Simulation summary

MACE-MPA-0 (machine-learned potential) predicts that neutral selenium on the tin site in PbSnSSe (R3m) (pure-element reservoirs, 28-atom supercell) has a defect formation energy of 1.75 eV.